| formula | system | theory | remark | result |
|---|---|---|---|---|
| P3121 IrGe4(0001) on C2/m HgCdO2(100) | - | r²SCAN+rVV10 with HSE06 band edges | this method failed a lab check: a barrier's change between two metals on one substrate | φBn 0.41 eV; φBp 1.44 eV |
| 4H-SiC with an a-Hf₂Y₂O₇ overlayer | - | r²SCAN with hybrid band edges | a learned potential made the glass; this method failed a lab check: barrier for electrons | ΔEc (Hf₂Y₂O₇ relative to 4H-SiC) 0.522 eV |
| Fm3̄m platinum(110) on a P4₂/mnm manganese(II) fluoride (100) substrate | - | r²SCAN+rVV10 with HSE06 band edges | this method failed a lab check: a barrier's change between two metals on one substrate | φBn 3.14 eV; φBp 1.68 eV |
| gallium antimonide (110)/zirconium monogermanide interface | - | r²SCAN with HSE06 band edges | this method failed its lab check | φBn 0.29 eV; φBp 0.25 eV |
| Hf5Sn3 on 6H-SiC(0001) | - | r²SCAN with HSE06 band edges | this method failed its lab check | φBn 1.49 eV; φBp 1.42 eV |
| F-terminated diamond(111)/MgAg interface | - | r²SCAN with HSE06 band edges | this method failed its lab check | φBn 0.19 eV; φBp 5.11 eV |
| 6H-SiC(0001̄)/ScRu interface | - | r²SCAN with HSE06 band edges | this method failed its lab check | φBn 1.65 eV; φBp 1.26 eV |
| Fm3̄m cobalt(111) on a P3₁21 gallium phosphate (0001) substrate | - | r²SCAN+rVV10 with HSE06 band edges | this method failed a lab check: a barrier's change between two metals on one substrate | φBn 2.29 eV; φBp 4.43 eV |
| I4/m Zr₅Te₄(100) on a F4̄3m gallium nitride (110) substrate | - | r²SCAN+rVV10 with HSE06 band edges | this method failed a lab check: a barrier's change between two metals on one substrate | φBn 0.42 eV; φBp 2.58 eV |
| titanium trisulfide monolayer in contact with aluminum(111) | - | r²SCAN+rVV10 with HSE06 band edges | the sheet didn't stay whole; this method failed a lab check: a barrier's change between two contacts, against spectra | φBn 0.167 eV; φBp 0.948 eV |
| Hf4CuSi4 on c-BN(110) | - | r²SCAN with HSE06 band edges | this method failed its lab check | φBn 2.93 eV; φBp 2.85 eV |
| indium phosphide (001)/platinum silicide interface | - | r²SCAN with HSE06 band edges | this method failed a lab check: a barrier's change between two contacts on one III–V crystal; this method failed a lab check: a barrier's change between two nitrides or other such compounds on Si or Ge | φBn 0.44 eV; φBp 0.90 eV |
| amorphous Zr0.6Al0.4O1.1N0.47 on 4H-SiC | - | r²SCAN with hybrid band edges | a learned potential made the glass; this method failed a lab check: barrier for electrons | ΔEc (Zr₀.₆Al₀.₄O₁.₁N₀.₄₇ relative to 4H-SiC) -0.224 eV |
| zirconium(0001) on a lithium oxide (110) substrate | - | r²SCAN+rVV10 with HSE06 band edges | - | φBn 2.43 eV |
| P6₃/mmc neodymium(0001) on a R3̄m RbTmO₂(0001) substrate | - | r²SCAN+rVV10 with HSE06 band edges | this method failed a lab check: a barrier's change between two metals on one substrate; 4f levels left out | φBn 4.33 eV; φBp 0.79 eV |
| Si impurity at the In site of the TiN(001)/InP(001) heterointerface | 1.43×10¹⁴ per cm² | HSE | the Fermi level reaches a band edge; an idealized interface; the same calculation in r2SCAN failed its lab check on Si and Ge | Schottky barrier height for electrons, φBn -0.49 eV; hole Schottky barrier height 1.84 eV |
| Li on InP(001) | - | r²SCAN with HSE06 band edges | this method failed a lab check: a barrier's change between two contacts on one III–V crystal; this method failed a lab check: a barrier's change between two nitrides or other such compounds on Si or Ge | φBn -0.49 eV; φBp 1.82 eV |
| gallium antimonide (001)/Zr₂Ga interface | - | r²SCAN with HSE06 band edges | this method failed its lab check | φBn 0.34 eV; φBp 0.20 eV |
| β-Ga₂O₃(100)/Rh₂Si interface | - | r²SCAN with HSE06 band edges | this method failed its lab check | φBn 0.75 eV; φBp 3.44 eV |
| molybdenum ditelluride monolayer in contact with ruthenium(101̄0) | - | r²SCAN+rVV10 with HSE06 band edges | this method failed a lab check: a barrier's change between two contacts, against spectra | φBn 0.777 eV; φBp 0.598 eV |
| germanium(111)/ErZn₁₂ interface | - | r²SCAN with HSE06 band edges | this method failed its lab check; 4f levels left out | φBn 0.52 eV; φBp 0.13 eV |
| Fd-3m ZrMo2(111) on P-3m1 La2O3(0001) | - | r²SCAN+rVV10 with HSE06 band edges | this method failed a lab check: a barrier's change between two metals on one substrate | φBn 1.40 eV; φBp 3.87 eV |
| zinc oxide (0001)/copper diselenide interface | - | r²SCAN with HSE06 band edges | this method failed its lab check | φBn 0.10 eV; φBp 2.40 eV |
| monolayer GaS on Ru(11-20) | - | r²SCAN+rVV10 with HSE06 band edges | this method failed a lab check: a barrier's change between two contacts, against spectra | φBn 0.896 eV; φBp 2.378 eV |